Within PW6B95-D3(BJ)//ωB97X-D3(BJ), the formation of RhH(SiH$_{3}$)Cl(CO) from RhCl(CO) and SiH$_{4}$ by gas-phase oxidative addition (remark: the same calculation in ωB97M-V missed its lab check on activation energies) is found to have an enthalpy of activation at 298 K (triplet pathway, from separated reactants) of 58.3 kJ/mol.
Within CCSD(T)//PBE0-D3(BJ), the gas-phase reaction SiMe3(NEt2) + HF → SiMe2F(NEt2) + CH4 (remark: not checked against measurements; the barrier from the reactants' complex may be much higher) is found to have a one-step activation enthalpy at 298 K relative to the separated reactants of 141.3 kJ/mol.
Within PBE0-D3(BJ), the gas-phase reaction Si(NHMe)4 → SiH(NHMe)3 + HN=CH2 (remark: not checked against measurements) is found to have a ΔH‡_298K for a single step of 322.3 kJ/mol and an entropy of activation at 298 K and 1 bar (one step) of -10 J/(mol K).
the gas-phase reaction TeBr2 + H2O → TeBr(OH) + HBr was studied in CCSD(T)//PBE0-D3(BJ) (remark: not checked against measurements; the barrier from the reactants' complex may be much higher), where its one-step activation enthalpy at 298 K relative to the separated reactants equals 73.1 kJ/mol.
Within ωB97M-V//PBE0-D3(BJ), the gas-phase reaction V(NtBu)(OiPr)3 → V(NtBu)H(OiPr)2 + Me2CO (remark: not checked against measurements) is found to have a ΔH‡_298K for a single step of 176.8 kJ/mol, a ΔG‡ (298 K, 1 bar), one step of 175 kJ/mol, a ΔG‡ (500 K, 1 bar), one step of 173 kJ/mol and a ΔG‡ (700 K, 1 bar), one step of 171 kJ/mol.
Within r2SCAN-D4//ωB97X-D3(BJ), the gas-phase protolysis Ir(C2H4)2Cp + CH3OH → Ir(C2H4)2(CH3O) + CpH (remark: the same calculation in ωB97M-V missed its lab check on activation energies; the saddle lies below the separated products) is found to have a H(TS) − H(separated reactants) at 298 K on the singlet (S = 0) surface of 86.8 kJ/mol.
the gas-phase abstraction AlH(CH3)2 + CH3 → AlH(CH2)(CH3) + CH4 was studied in ωB97M-V//ωB97X-D3(BJ) (remark: this method missed its lab check on activation energies), where its activation enthalpy ΔH‡ at 298 K for the doublet pathway from isolated reactants equals 46.1 kJ/mol.
Within PW6B95-D3(BJ)//ωB97X-D3(BJ), the gas-phase conversion of AlCl3 to Al(HCOO)Cl2 via protonolysis by HCOOH with release of HCl (remark: the same calculation in ωB97M-V missed its lab check on activation energies) is found to have a H(TS) − H(separated reactants) at 298 K on the singlet (S = 0) surface of -29.9 kJ/mol.
the gas-phase silylation Cu(acac)2 + SiH4 → Cu(SiH3)(acac) + Hacac (Hacac: acetylacetone (enol), acac: acetylacetonate) was studied in PW6B95-D3(BJ)//ωB97X-D3(BJ) (remark: not checked against measurements), where its activation enthalpy ΔH‡ at 298 K for the doublet pathway from isolated reactants equals 145.5 kJ/mol.
the gas-phase reaction La(OMe)3 + H2O → La(OH)(OMe)2 + MeOH was studied in CCSD(T)//PBE0-D3(BJ) (remark: not checked against measurements; the saddle lies below the separated products; the reactants first form a complex; the barrier from the reactants' complex may be much higher), where its one-step activation enthalpy at 298 K relative to the separated reactants equals -65.4 kJ/mol.
the gas-phase reaction Al(iPr-amd)I2 → AlHI2 + CH3CH(CH3)NC(CH3)NC(CH3)CH3 (iPr-amd: N,N'-diisopropylacetamidinate) was studied in ωB97M-V//PBE0-D3(BJ) (remark: this method missed its lab check on main-group barriers; the saddle lies below the separated products; a bond opens before this saddle, over an unknown barrier), where its activation enthalpy ΔH‡ at 298 K, one step equals 188.5 kJ/mol.
the gas-phase reaction Al(nBu)Cl2 → AlHCl2 + C4H8 (C4H8: 1-butene) was studied in ωB97M(2)//PBE0-D3(BJ) (remark: the same calculation in ωB97M-V missed its lab check), where its ΔH‡_298K for a single step equals 141.5 kJ/mol.
Within ωB97M-V//ωB97X-D3(BJ), the gas-phase reaction WCl5 + SiF(OH)(OSiH3)2 → W(OSiF(OSiH3)2)Cl4 + HCl (second reactant: a molecular model of a silanol beside a fluoride; surface modeled: silica) (remark: not checked against measurements; strong spin-orbit coupling is left out) is found to have an activation enthalpy ΔH‡ at 298 K for the doublet pathway from isolated reactants of -13.2 kJ/mol.
Within PBE0-D3(BJ), the gas-phase reaction Sn(tBu)(NMe2)3 + HF → Sn(tBu)F(NMe2)2 + HNMe2 (remark: not checked against measurements; the reactants first form a complex; the barrier from the reactants' complex may be much higher) is found to have a one-step activation enthalpy at 298 K relative to the separated reactants of -64.9 kJ/mol and a ΔS‡ (298 K, 1 bar), one step, relative to separated reactants of -156 J/(mol K).
the gas-phase protolysis Pt(CH3)2(cod) + HCOOH → Pt(HCOO)(CH3)(cod) + CH4 (cod: 1,5-cyclooctadiene) was studied in PBE0-D3(BJ)//ωB97X-D3(BJ) (remark: the same calculation in ωB97M-V missed its lab check on activation energies), where its H(TS) − H(separated reactants) at 298 K on the singlet (S = 0) surface equals 67.9 kJ/mol.
Within PBE0-D3(BJ)//ωB97X-D3(BJ), the ligand redistribution MoCl$_{5}$(g) + SiH(CH$_{3}$)$_{3}$(g) → MoHCl$_{4}$(g) + SiCl(CH$_{3}$)$_{3}$(g) (remark: not checked against measurements) is found to have an activation enthalpy ΔH‡ at 298 K for the doublet pathway from isolated reactants of 8.3 kJ/mol.